Relaxed structures from a DFT study of S on O's site next to interstitial Li in Ga2O3 (C2/m); on the O site with 3 Ga at 1.84 to 1.94 Å

They can include metastable forms, forms that only their symmetry keeps from distorting, and reference structures, such as a clean host or a free molecule. Many lattices were held, and may come from another functional. Learned potentials proposed many of the starting structures, and made any amorphous part.

A supercell with the defect (68 Ga, 1 Li, 101 O and 1 S atoms, charge +1), relaxed in r2SCAN:
171
Lattice="-3.3507 -4.5598 -11.2842 -1.3888 -12.1593 5.641 -10.8679 6.0797 -5.6454" pbc="T T T"
Ga -13.462 1.506 -15.257
O -13.054 -4.563 -13.498
O -13.061 -1.522 -13.5
O -13.047 1.514 -13.48
Ga -10.217 -3.054 -12.958
Ga -10.194 -0.018 -12.939
O -9.19 -4.563 -12.672
O -9.206 -1.546 -12.637
Ga -13.409 -6.086 -12.354
Ga -13.431 -3.038 -12.354
Ga -13.407 -0.007 -12.336
O -11.531 -6.089 -11.67
O -5.357 -4.546 -11.668
O -11.555 -3.035 -11.657
O -11.54 0.003 -11.647
O -7.407 -6.057 -11.024
O -13.562 -7.596 -10.95
O -13.609 -4.569 -10.94
O -7.462 -3.049 -10.826
Ga -5.344 -3.041 -10.407
Ga -11.709 -7.626 -10.258
Ga -11.779 -4.57 -10.263
Ga -11.664 -10.653 -10.238
Ga -5.526 -6.08 -10.246
Ga -11.756 -1.496 -10.25
Ga -11.697 1.524 -10.243
O -9.813 -7.658 -9.976
O -9.887 -4.581 -10.019
O -9.859 -1.45 -9.95
Ga -8.884 -6.099 -9.909
O -3.626 -6.064 -9.928
O -9.792 1.529 -9.914
Ga -9.015 -3.027 -9.727
Ga -8.761 -9.134 -9.603
Ga -8.798 0.019 -9.622
O -12.044 -12.167 -9.073
O -12.052 -9.138 -9.08
O -5.814 -7.617 -9.108
O -12.056 -6.103 -9.095
O -5.76 -4.471 -9.086
O -12.042 -3.036 -9.096
O -5.838 -1.575 -9.055
O -12.088 0.018 -9.082
O -12.039 3.05 -9.094
Li -6.895 -3.054 -8.719
S -7.894 -6.062 -7.972
O -8.466 -2.978 -7.915
O -8.31 0.016 -7.86
O -8.311 -12.207 -7.828
O -8.309 -9.18 -7.822
Ga -5.456 -10.648 -7.301
Ga -11.56 -9.143 -7.312
Ga -5.479 -7.616 -7.296
Ga -11.565 -6.094 -7.325
Ga -11.596 -3.028 -7.318
Ga -5.349 -1.482 -7.256
Ga -11.596 0.015 -7.316
Ga -11.564 3.04 -7.323
Ga -5.37 -4.582 -7.247
O -4.449 -12.162 -7.011
O -10.572 -10.666 -6.998
O -4.465 -9.129 -7.007
O -10.564 -7.614 -7.026
O -4.442 -6.118 -6.996
O -10.596 -4.555 -7.035
O -4.407 -3.033 -6.989
O -10.604 -1.504 -7.022
O -10.573 1.519 -7.033
O -10.557 4.551 -7.029
Ga -8.695 -13.706 -6.655
Ga -8.661 -10.694 -6.681
Ga -2.504 -3.035 -6.684
Ga -8.699 -1.466 -6.69
Ga -8.67 1.533 -6.686
Ga -8.69 -7.71 -6.59
Ga -8.733 -4.472 -6.587
O -6.761 -13.696 -6.007
O -6.782 -10.675 -5.979
O -12.892 -9.121 -6.005
O -12.883 -6.075 -6.006
O -6.738 -4.471 -5.961
O -6.773 -1.519 -6.043
O -6.778 1.518 -5.998
O -6.754 -7.66 -5.919
O -8.827 -12.2 -5.259
O -8.841 -9.155 -5.251
O -2.737 -7.601 -5.287
O -8.825 -6.067 -5.253
O -2.709 -4.554 -5.29
O -8.843 -3.006 -5.296
O -2.684 -1.507 -5.299
O -8.832 -0.001 -5.301
O -8.832 3.036 -5.286
Ga -6.939 -12.168 -4.576
Ga -6.935 -9.131 -4.559
Ga -13.059 -7.597 -4.611
Ga -6.949 -6.077 -4.552
Ga -6.909 -3.028 -4.596
Ga -6.936 0.009 -4.619
Ga -6.946 3.038 -4.59
O -4.92 -15.187 -4.292
O -5.035 -12.169 -4.253
O -11.155 -7.595 -4.282
O -5.044 -6.066 -4.259
O -11.155 -4.559 -4.286
O -5.013 -3.021 -4.254
O -11.17 -1.517 -4.276
O -5.03 0.002 -4.278
O -11.15 1.508 -4.299
O -5.039 -9.124 -4.237
Ga -3.981 -13.649 -3.964
Ga -4.054 -10.64 -3.964
Ga -10.187 -9.12 -3.955
Ga -4.06 -7.593 -3.966
Ga -10.169 -6.078 -3.959
Ga -4.031 -4.553 -3.979
Ga -10.181 -3.033 -3.98
Ga -4.012 -1.505 -3.997
Ga -10.164 -0.004 -3.988
Ga -10.18 3.036 -3.99
O -7.31 -1.511 -3.472
O -7.3 -10.657 -3.42
O -7.31 -7.601 -3.405
O -7.301 -4.538 -3.425
O -7.314 1.511 -3.449
O -3.544 -13.666 -2.193
O -3.543 -10.628 -2.201
O -9.687 -9.118 -2.197
O -3.57 -7.591 -2.197
O -9.697 -6.086 -2.196
O -3.56 -4.563 -2.205
O -9.699 -3.047 -2.216
O -3.521 -1.507 -2.239
O -3.577 1.518 -2.181
Ga -6.819 -4.539 -1.653
Ga -6.852 -1.515 -1.7
Ga -6.828 -10.619 -1.648
Ga -6.821 -7.585 -1.639
O -5.794 -12.114 -1.361
O -5.828 -9.108 -1.36
O -5.83 -6.062 -1.359
O -11.957 -4.562 -1.382
O -5.82 -3.01 -1.383
Ga -10.045 -4.568 -1.05
Ga -3.894 -3.034 -1.089
Ga -3.92 -0.01 -1.076
Ga -3.89 -12.141 -1.037
Ga -3.925 -9.111 -1.038
Ga -10.042 -7.603 -1.034
Ga -3.93 -6.074 -1.034
O -2.04 -9.112 -0.354
O -2.046 -6.074 -0.352
O -8.167 -4.572 -0.365
O -2.024 -3.03 -0.373
O -8.155 -7.608 -0.341
O -10.196 -6.093 0.348
O -4.084 -10.634 0.366
O -4.096 -7.597 0.365
O -4.088 -4.538 0.363
Ga -2.194 -10.634 1.031
Ga -2.21 -7.595 1.045
Ga -2.19 -4.572 1.03
O -6.428 -9.129 1.384
O -6.414 -6.09 1.389
Ga -5.423 -10.639 1.671
Ga -5.425 -7.614 1.678
O -2.552 -12.154 2.185
O -2.562 -9.122 2.194
O -2.567 -6.082 2.207
Ga -2.056 -12.173 3.941
Ga -2.074 -9.12 3.952
